{"formula": "In₂La₆Sb", "sg": "P6̄2m", "case": "(101̄0) face, 15.1 Å film", "xc": "r2SCAN meta-GGA", "mean distance to the nearest neighbour [Å]": 3.254, "distance between the film's outermost nuclei [Å]": 12.95, "shortest distance between two atoms [Å]": 3.208}
{"formula": "Ge₆SiC", "sg": "Cm", "case": "(010) face, 7.5 Å film", "xc": "r2SCAN meta-GGA", "mean distance to the nearest neighbour [Å]": 2.173, "distance between the film's outermost nuclei [Å]": 6.935, "shortest distance between two atoms [Å]": 1.821}
{"formula": "Z-phase CrTaN", "case": "(100) face, 4.5 Å film", "xc": "GGA-PBEsol", "remark": "doubtful", "mean distance to the nearest neighbour [Å]": 1.992, "distance between the film's outermost nuclei [Å]": 3.151, "shortest distance between two atoms [Å]": 1.942}
{"formula": "Pd₆Sb₂P", "sg": "P6̄2m", "case": "(101̄0) face, 6.0 Å film", "xc": "r2SCAN meta-GGA", "mean distance to the nearest neighbour [Å]": 2.516, "distance between the film's outermost nuclei [Å]": 4.179, "shortest distance between two atoms [Å]": 2.421}
{"formula": "La₂CaAs₂", "sg": "P4/mbm", "case": "(100) face, 8.0 Å film", "xc": "r2SCAN meta-GGA", "mean distance to the nearest neighbour [Å]": 2.917, "distance between the film's outermost nuclei [Å]": 6.378, "shortest distance between two atoms [Å]": 2.865}
{"formula": "CaPd4In2", "case": "(100) film, about 8 Å thick (on the ordered crystal's own axes), with Pb for the outermost In", "xc": "GGA-PBEsol", "mean distance to the nearest neighbour [Å]": 2.748, "height between the outermost atoms [Å]": 6.729, "distance from a replaced site to the nearest atom of the rest of the film [Å]": 2.770}
{"formula": "Zn₅Cu₆Ge", "sg": "P2/m", "case": "(001) face, 6.4 Å film", "xc": "r2SCAN meta-GGA", "mean distance to the nearest neighbour [Å]": 2.566, "distance between the film's outermost nuclei [Å]": 4.707, "shortest distance between two atoms [Å]": 2.540}
{"formula": "RhIr₂", "sg": "Immm", "case": "(001) face, 4.0 Å film", "xc": "r2SCAN meta-GGA", "mean distance to the nearest neighbour [Å]": 2.530, "distance between the film's outermost nuclei [Å]": 2.469, "shortest distance between two atoms [Å]": 2.469}
{"formula": "Al₅S₈", "sg": "F4̄3m", "case": "(001) face, 9.8 Å film", "xc": "r2SCAN meta-GGA", "mean distance to the nearest neighbour [Å]": 2.304, "distance between the film's outermost nuclei [Å]": 7.782, "shortest distance between two atoms [Å]": 2.233}
{"formula": "Pt₃Ba₂", "sg": "Cmce", "case": "(110) face, 4.9 Å film", "xc": "r2SCAN meta-GGA", "mean distance to the nearest neighbour [Å]": 2.768, "distance between the film's outermost nuclei [Å]": 4.167, "shortest distance between two atoms [Å]": 2.555}
{"formula": "InRu₂Ta", "sg": "Fm3̄m", "case": "(110) face, 6.7 Å film", "xc": "r2SCAN meta-GGA", "mean distance to the nearest neighbour [Å]": 2.651, "distance between the film's outermost nuclei [Å]": 5.326, "shortest distance between two atoms [Å]": 2.617}
{"formula": "In₅YCa₄", "sg": "P4/mmm", "case": "(110) face, 10.7 Å film", "xc": "r2SCAN meta-GGA", "mean distance to the nearest neighbour [Å]": 3.271, "distance between the film's outermost nuclei [Å]": 8.684, "shortest distance between two atoms [Å]": 3.189}